First-principles data

r²SCAN run on SrCa2Cu2Si2 (R-3m) finished: nearest neighbours (Cu–Si) = 2.49 Å, nearest neighbours (Ca–Si) = 2.91 Å, nearest neighbours (Sr–Cu) = 3.32 Å
r²SCAN+U run on U3F12·H2O (Cm) finished: elastic constant (C11) = 118 GPa, elastic constant (C12) = 68.1 GPa, elastic constant (C13) = 56.1 GPa, elastic constant (C22) = 145 GPa, elastic constant (C23) = 41.7 GPa, elastic constant (C33) = 141 GPa
r²SCAN run on LaAuZn (P63/mmc) finished: electrons per atom (filled shells, La 5d) = 2.5, band centre from the Fermi level (filled shells, La 5d) = -2.34 eV, electrons per atom (filled shells, La 4f) = 0.2, band centre from the Fermi level (filled shells, La 4f) = -1.78 eV, electrons per atom (filled shells, Au 5d) = 9.6, band centre from the Fermi level (filled shells, Au 5d) = -4.93 eV
r²SCAN+rVV10 run on Cl6 Na1 Tl3 (P21/c) finished: distance to the next valence band = 0.00 eV
r²SCAN run on Ir1 Rh1 (C2/m) finished: mean interband ε2 from 800 to 2500 nm = 67
r²SCAN run on Pt1 Rh1 Ru2 (Pmma) finished: mean Bader basin volume (Ru) = 13.2 Å³, mean Bader basin volume (Rh) = 13.7 Å³, mean Bader basin volume (Pt) = 15.8 Å³
r²SCAN+U run on Ni2 O8 Te3 (C2/c) finished: largest spin moment within a sphere = 1.70 μB, best other order less best altermagnet = -4.9 meV per magnetic atom
r²SCAN run on In1 Mg6 Sn1 (P4/mmm) finished: states at Fermi level with spin-orbit coupling = 0.38 per eV per atom